DFT results

formula  system  method  remark  isotropic ³¹P hyperfine coupling constant [MHz]  ³¹P anisotropic hyperfine coupling constant b (A∥ = a + 2b) [MHz]
zinc-blende GaP  defect pair of a cadmium substitutional on gallium and a cadmium substitutional on gallium, charge -1, spin 1/2, about C2v symmetry, nucleus: P with 4 Ga at 2.35 to 2.36 Å, 6.61 Å from the atom with the most spin, mean of 4 alike  r²SCAN on HSE06 geometries  the isotropic part lacks core polarization  10.4  5.90